formula  system  method  remark  result
low-cristobalite SiO₂(101) (single-silanol coverage: 4.9 nm⁻²)  band of the Si-O stretch of O bonded to Hf and Si (mixed with the bend of OH bonded to Hf and Si; one mode per cell) at the reacting site after the step O-HfCl2(OH)* + H2O → O-HfCl(OH)2* + HCl (earlier: HfCl4 binds at O-H and loses Cl as HCl, then H2O replaces the grafted group's Cl with OH, releasing HCl), 1.6 nm² cell  r2SCAN+rVV10  the product may have lower forms  average interatomic distance in the bonds that stretch 1.615 Å; Cartesian interatomic force constant along the bond 25.1 eV/Å²; proportion of the band due to the named motion 32 %
bare (100) facet of TiN  band of the Ti-Cl stretch of Cl bonded to Ti (one mode per cell) at the reacting site after the step HfCl4 → HfCl3* + Cl*, 1.2 nm² cell  rev-vdW-DF2  the product may have lower forms  average interatomic distance in the bonds that stretch 2.358 Å